Computed values

crystal & symmetry & system & method & result \\
\hline
O$_{3}$Pr$_{2}$ & P$\bar{3}$m1 & +1.5% axial strain in the [1$\bar{1}$00] direction & PBEsol & average transverse strain -0.560 % \\
WHfS2Se2 & P3m1 & on the lattice of WMoS2Se2 & SCAN & near-Fermi-level density of states (DOS, window half-width ≈ 0.2 eV) 0.197 states/eV per atom \\
PbO & - & sheet, +0.5% biaxial strain in its plane & PW91 & IP 4.86 eV \\
AuBS$_{2}$ & I$\bar{4}$2d & - & RPBE & average volume per atom 16.8 Å³/atom \\